Computed values

crystal & symmetry & system & theory & distance from the H atom to its nearest neighbour, P (charge +1) [Å] & distance from the H atom to its nearest neighbour, Al (charge -1) [Å] \\
\hline
ordered Ga$_{0.25}$Al$_{0.75}$P & P$\bar{4}$3m & hydrogen interstitial, ordered alloy & r²SCAN & 1.41 & 1.95 \\